DFT results

At the PBEsol+DMFT level, VPt3 (Pm-3m) shows a maximum long-time d-shell magnetic moment in the paramagnetic phase of 1.296 Bohr magnetons, a max. d-shell μ_inst of 2.189 Bohr magnetons and a quasiparticle mass enhancement factor m*/mb of 2.023.